clean Cu(100), ordered monolayer of the phosphonic acid C12H27O3P (R-PO(OH)2 → RPO3H* + ½ H2, R = dodecyl), 5.26 × 10¹⁴ molecules/cm², 2 per cell / optB88-vdW on rev-vdW-DF2 geometries (remark: not checked against measurements; noisy by about 0.05 eV) / work function of the uncoated surface 4.83 eV